First-principles data

## Co2ZrY2 [P4/mbm, No. 127]
r²SCAN results
Curie Weiss temperature: 207 K

## BiSeI (bismuth selenide iodide) [Pnma, No. 62]
HSE06 with spin–orbit coupling results
undoped Seebeck coefficient with scattering by density of states (600 K): -808 μV/K

## YIr2In7 [I4/mmm], 193Ir Mössbauer spectrum
r²SCAN results
quadrupole splitting (Ir): -0.65 mm/s
field gradient Vzz (Ir): -4.22 ×10²¹ V/m²
field gradient's asymmetry (Ir): 0.00

## Bi6Au2PdNi [P21/c, No. 14]
r2SCAN+rVV10 results
field gradient Vzz (Au): 6.52 ×10²¹ V/m²
field gradient's asymmetry (Au): 0.43
quadrupole coupling size (Au): 86.2 MHz
highest NQR line (Au): 44.4 MHz